First-principles data

Compound, System, Functional, Remark, Result
2H-MoTe2 (space group P63/mmc) with Hf replacing 4.17% of the Mo atoms (5.4×10²⁰ cm⁻³), "layered bulk, q = 0 dopants in a periodic supercell, cell fixed at the host r2SCAN+rVV10 lattice, dopant site mm2, spin-orbit coupling not included", TASK on r2SCAN+rVV10 geometries, "not checked against measurements; another form is close in energy, and other methods may prefer it", shift on doping of the fourth-lowest level into which the conduction band edge splits (majority spin) 0.066 eV; spectral weight of the fourth-lowest level into which the conduction band edge splits (majority spin) 7 %
InAlP2 (P-4m2) with C on 12.5% of the In sites (1.4×10²¹ cm⁻³), "ordered alloy, periodic array of neutral dopants, at the undoped r2SCAN lattice, site symmetry m, no spin-orbit coupling", LAK on r2SCAN geometries, "not checked against measurements; another form is close in energy, and other methods may prefer it", shift on doping of the fourth-lowest level into which the conduction band edge splits (minority spin) 0.741 eV; spectral weight of the fourth-lowest level into which the conduction band edge splits (minority spin) 11 %; shift on doping of the fifth-lowest level into which the conduction band edge splits (minority spin) 1.043 eV; spectral weight of the fifth-lowest level into which the conduction band edge splits (minority spin) 7 %